Computed values

| Formula | Symmetry | System | Method | Remark | Result |
|---|---|---|---|---|---|
| InGaZnO4 | P2/m | Mg on Zn's site next to interstitial O, Ga and Zn ordered in rows, charge +2 | r2SCAN | such values missed their lab check, which had only other elements | Ga 2p binding energy shift relative to defect-free bulk in the initial-state approximation (single atom 3.0 Å from the defect centre) 0.94 eV; Zn 2p binding energy shift relative to defect-free bulk in the initial-state approximation (single atom 3.1 Å from the defect centre) 1.06 eV; In 3d binding energy shift relative to defect-free bulk in the initial-state approximation (single atom 3.2 Å from the defect centre) 0.74 eV; In 3d binding energy shift relative to defect-free bulk in the initial-state approximation (single atom 3.4 Å from the defect centre) 0.95 eV; Ga 2p binding energy shift relative to defect-free bulk in the initial-state approximation (single atom 3.8 Å from the defect centre) 0.62 eV; Zn 2p binding energy shift relative to defect-free bulk in the initial-state approximation (single atom 4.0 Å from the defect centre) 0.67 eV |
| bimolecular gas-phase abstraction step OH + SiH(CH₃)₃ → H₂O + SiH(CH₂)(CH₃)₂ | - | - | CCSD(T)//ωB97X-D3(BJ) | - | enthalpy change from reactants to products at 298 K -72.3 kJ mol⁻¹ |
| ZrSi | No. 63 | 0.2 at% Zr above stoichiometry | PBEsol + dilute-defect thermodynamics | the same calculation in r2SCAN missed its lab check on diffusion in compounds | Q_eff (E_f + E_m) for diffusion via Si vacancies, ∥ a, 300 °C 4.40 eV; Arrhenius activation energy of D_a for the Zr antisite-vacancy pair at 300 °C, including defect formation and migration 4.08 eV; effective activation energy for divacancy-mediated diffusion along the a axis at 300 °C (formation + migration) 6.18 eV; total effective diffusion barrier (formation + migration) for Si_i along [100] at 300 °C 7.86 eV |
| AlN:Ca,Hf (12.5 and 12.5 cat%, respectively), layered hexagonal structure with the layers fixed flat | - | stress-free, Al₃₆Ca₆Hf₆N₄₈ SQS supercell, one configuration | PBEsol | not checked against measurements | cell parameter a 3.435 Å; unit-cell dimension along the c axis 4.339 Å |
| an extra Ru atom in amorphous Ta39Al14N47 | - | relaxed from the largest voids, mean over sites | RPBE on r²SCAN geometries | not checked against measurements; a learned potential made the glass | dissolution energy relative to bulk Ru 1.60 eV |
| clean Si₀.₇₅Ge₀.₂₅(001)-(2×1), coherently strained to the Si lattice constant (−1.0%) | - | reaction PH3(g) → PH2* + H* (dissociative adsorption) at the two atoms of one dimer (bare Ge and bare Ge), in-plane supercell area 2.36 nm² | transition-state theory on HSE06-D3(BJ)//r²SCAN+rVV10 | r2SCAN+rVV10 missed its lab check on barriers; one random arrangement of the alloy | log10 of the reaction rate per free site in s⁻¹ from the gas at 1 Torr and 400 °C 3.3; log10 of the reaction rate per free site in s⁻¹ from the gas at 1 Torr and 600 °C 3.1; log10 of the reaction rate per free site in s⁻¹ from the gas at 1 Torr and 800 °C 3.1; log10 of the reaction rate per free site in s⁻¹ from the gas at 1 Torr and 1000 °C 3.0 |
| gas-phase reaction Ni(Me-amd)2 + H2O → Ni(OH)(Me-amd) + HMe-amd | - | Me-amd: N,N'-dimethylacetamidinato | transition-state theory on r²SCAN-D4//PBE0-D3(BJ) | not checked against measurements; the saddle lies below the separated products; the products need a change of spin; the barrier from the reactants' complex may be much higher | decadic logarithm of the rate per molecule (s⁻¹) at T = 200 °C with 100 Pa of the co-reactant -0.2; decadic logarithm of the rate per molecule (s⁻¹) at T = 300 °C with 100 Pa of the co-reactant 0.3; decadic logarithm of the rate per molecule (s⁻¹) at T = 400 °C with 100 Pa of the co-reactant 0.8 |
| SiH₃OH(ads) on Mo₅Si₃(110) with Si termination | - | - | rev-vdW-DF2 | - | ΔZPE_ads 0.01 eV; net atoms-in-molecules (AIM) charge of the adsorbate -0.28 e; ΔΦ_ads at an area of 1.01 nm² per adsorbate 0.08 eV; highest harmonic vibrational frequency of the adsorbate 3659 cm^-1 |
| Al(C2H5)2(dmap) adsorbed on Al-terminated θ-CuAl2(001) | - | dmap: 1-dimethylamino-2-propoxide | r²SCAN+rVV10//rev-vdW-DF2 | the same calculation in rev-vdW-DF2 missed its lab check on binding energies | harmonic free energy of adsorption at 10 Pa and 200 °C -0.44 eV; harmonic free energy of adsorption at 10 Pa and 300 °C -0.14 eV; harmonic free energy of adsorption at 10 Pa and 400 °C 0.16 eV |
| anatase TiO₂:Zr (5 Zr_Ti per 8 f.u.) | - | one SQS supercell relaxed to zero stress, P2 symmetry, parent anatase axes, a ≤ b | PBEsol on r²SCAN+rVV10 geometries | not checked against measurements | mean Born dynamical charge of oxygen in the a direction -2.93 e; mean oxygen dynamical effective charge along the b axis -2.93 e; mean Z*_cc(O) -2.63 e |
| reaction 2 Ni(dmap)2(g) + SiH3N(CH3)2(g) → Ni2Si(s) + 4 CH3N(CH3)CH2C(CH3)O(g) + CH3NCH2(g) + 4 H2(g) | - | dmap: 1-dimethylamino-2-propoxide | RPBE//rev-vdW-DF2 | this method missed its lab check, putting depositions too far uphill | electronic energy change of the reaction, ΔE -0.03 eV; thermodynamic driving force as ΔG of reaction at 200 °C, each gas at 1 bar -5.89 eV; thermodynamic driving force as ΔG of reaction at 300 °C, each gas at 1 bar -6.93 eV; thermodynamic driving force as ΔG of reaction at 400 °C, each gas at 1 bar -7.96 eV |
| polycrystalline fcc Ag interconnect line with no liner | - | aspect ratio 2, 295 K, diffuse walls, grain length = line width | LAK + a Boltzmann-Landauer line model | not checked against measurements; some of the line model's inputs missed their lab checks; the grain boundaries' resistance may not be converged; the grain boundaries' resistance may depend on the cell | line resistance per unit length at 8 nm trench width 961 Ω/μm; line resistance per unit length at 10 nm trench width 514 Ω/μm; line resistance per unit length at 15 nm trench width 168 Ω/μm; line resistance per unit length at 20 nm trench width 77.0 Ω/μm; line resistance per unit length at 50 nm trench width 7.29 Ω/μm |
| gas-phase dissociative electron attachment e⁻ + AlMe2(OtBu) → AlMe(OtBu) + CH3⁻ | - | - | r²SCAN-D4//ωB97X-D3(BJ) | not checked against measurements | thermochemical threshold at 0 K 3.36 eV |
| gaseous CaI | - | name: calcium monoiodide | binary-encounter-Bethe (BEB) theory on Hartree-Fock orbitals with an ωB97M-V threshold | not checked against measurements | total ionisation cross section σ_ion for 50 eV electrons 11.0 Å²; total ionisation cross section σ_ion for 70 eV electrons 10.1 Å²; total ionisation cross section σ_ion for 100 eV electrons 8.82 Å²; total ionisation cross section σ_ion for 200 eV electrons 6.01 Å²; total ionisation cross section σ_ion for 500 eV electrons 3.15 Å²; total ionisation cross section σ_ion for 1000 eV electrons 1.82 Å² |
| am-HfO₂ with a surface OH concentration of 6.7 per nm² | - | surface Hf atom (bonded to 6 O, and to S of the adsorbate; 3.3 Å below the adsorbate-free surface's top heavy atom) beside intact adsorbed H2S, adsorbed at a surface density of 0.84 × 10¹⁴ per cm² | r²SCAN on r²SCAN+rVV10 geometries | one small patch, and a learned potential made the glass | ground-state partial charge on Hf from Bader analysis 2.60 e; final-state partial charge on Hf from Bader analysis, including the charge of the core hole 2.73 e |
| germanium dangling bond with two Si back-bonds and one Ge back-bond near the SiO₂/Si₀.₇₅Ge₀.₂₅(001) interface, Si₀.₇₅Ge₀.₂₅ relaxed | - | 1.4 Å into the Si0.75Ge0.25 from interface 1, total charge 0, reaction: Ge• + H2 → Ge-H + H | RPBE | one path at one site in one model; the released atom ends up bonded, not free; the same calculation in HSE06 missed its lab check | transition-state energy relative to the isolated neutral dangling bond and gas-phase H₂ 2.03 eV; E_FS relative to neutral DB + H₂(g) 1.08 eV; reaction energy from isolated reactants to isolated products 1.81 eV |